Calculated properties

Calculations on Al2InScN4 (P-4m2, No. 115) with r2SCAN yield an electron effective mass of 0.29 m_e.
With PBEsol, we obtain for Zn3Mg2O5 (I-4m2, No. 119) an electron effective mass of 0.24 m_e.
Calculations on Cd2Ga2O5 (R3m) with HSE06 yield an electron effective mass of 0.22 m_e.
Calculations on Zn2SnBe2Te5 (Imm2, No. 44) with PBEsol yield an electron effective mass of 0.51 m_e.
Calculations on Sn3S4Se2 (P3m1, No. 156) with r2SCAN+rVV10 yield an electron effective mass of 0.40 m_e.
With WC, we obtain for Bi2ZnMg2CaN6 (P1, No. 1) an electron effective mass of 0.10 m_e.
Calculations on W2ZrO8 (P-3m1, No. 164) with N12 yield an electron effective mass of 0.84 m_e.
With HISS+SOC, we obtain for Na2HgSiS4 (I-42m) an electron effective mass of 0.27 m_e.
With rVV10, we obtain for SbPO2F6 (P-1, No. 2) an electron effective mass of 0.98 m_e.
Calculations on Ga2Zn2S5 (P-3m1, No. 164) with BEEF-vdW yield an electron effective mass of 0.19 m_e.
With PBEsol, we obtain for NaGeP (P6_3mc, No. 186) an electron effective mass of 0.26 m_e.
Calculations on ZnPb3S2Se2 (R3m, No. 160) with r2SCAN+SOC yield an electron effective mass of 0.32 m_e.
Calculations on NaKSb2O4 (C2, No. 5) with r2SCAN+D3(BJ)-ATM yield an electron effective mass of 0.74 m_e.
Calculations on AuCa2N (R3m, No. 160) with PBEsol yield an electron effective mass of 0.14 m_e.
With HSE06, we obtain for CdZn3SeTeS2 (Pmm2) an electron effective mass of 0.16 m_e.
Calculations on LiSb3O4I2 (Amm2, No. 38) with r2SCAN yield an electron effective mass of 0.41 m_e.
With PBEsol, we obtain for Nb2NiO6 (C2/m, No. 12) (remark: doubtful) an electron effective mass of 4.20 m_e.
Calculations on NaHSe (P2_1/m, No. 11) with TASK yield an electron effective mass of 0.72 m_e.
Calculations on PSeCl (P3m1, No. 156) with PBEsol+D3 yield an electron effective mass of 0.27 m_e.
With r2SCAN, we obtain for Tl2CdCl2 (I4/mmm, No. 139) an electron effective mass of 0.32 m_e.
Calculations on BiHgCsF6 (P3, No. 143) with PBEsol yield an electron effective mass of 1.97 m_e.
Calculations on SrBa3SbBr5 (Imm2, No. 44) with r2SCAN yield an electron effective mass of 0.47 m_e.
Calculations on AlGa2YN4 (I-4, No. 82) with r2SCAN yield an electron effective mass of 0.26 m_e.
With optB88-vdW, we obtain for As2SnSe5 (P1) an electron effective mass of 0.53 m_e.
Calculations on AgLi3Ba4As4 (Imm2, No. 44) with LDA (remark: doubtful) yield an electron effective mass of 0.36 m_e.
With r2SCAN, we obtain for CaSr5GeO8 (Immm, No. 71) an electron effective mass of 0.40 m_e.
With HSE06+D3(BJ), we obtain for W4Se5STe2 (P1, No. 1) (remark: doubtful) an electron effective mass of 0.40 m_e.
Calculations on Cd2GeSe4 (I-42m) with PBEsol yield an electron effective mass of 0.15 m_e.
Calculations on AgAuCdGeTe4 (I-4) with HISS yield an electron effective mass of 0.07 m_e.
Calculations on Ag3RbSe2 (P-3m1, No. 164) with PBEsol yield an electron effective mass of 0.34 m_e.
With PBEsol, we obtain for Al3InSb2As2 (R3m, No. 160) (remark: doubtful: the gap is so narrow that the bands may be inverted) an electron effective mass of 0.04 m_e.
Calculations on BeCd3S2Se2 (R3m, No. 160) with PBEsol yield an electron effective mass of 0.12 m_e.